interstitial H near the interface of amorphous Y2O3 on amorphous SiO2, 5.6 Å into the amorphous Y2O3 from interface 2, bonded to 1 O + 1 Y at charge +1, bonded to 4 Y at charge -2 | HSE06 (remark: one site in one model; the H stays a proton, with its electrons on the stack's own atoms; this method missed its lab check) | isotropic Y-89 hyperfine coupling of the atom with the most spin (charge state 0) -57.5 MHz